## Cl4F2Na2Sn in C2/m, #12
SevenNet-0 (machine-learned potential) results
remark: doubtful: the cell and its end members may not have kept one structure
enthalpy of mixing ΔH_mix from the P-31m end members Na2SnF6 and Na2SnCl6: 24.39 meV/atom